Simulation summary

HSE06 ΔSCF on r2SCAN+rVV10 geometries gives a surface Ga atom (bonded to H and 3 O; 0.9 Å below the adsorbate-free surface's top heavy atom) beside reacted trisilylamine (split into H8NSi3 (on O) and H (on Ga)) on OH-terminated amorphous InGaZnO4 (6.9 OH nm⁻²) (0.86 nm⁻² coverage) (remark: its lab check passed, but had no case like this; one small patch, and a learned potential made the glass; the surface is metastable, as it has a lower form; its calibration, in a metal, may not carry over; other products may be lower) a core-level Ga 2p3/2 binding energy (from the vacuum level of the adsorbate-free surface, calibrated to one measured line) of 1122.03 eV.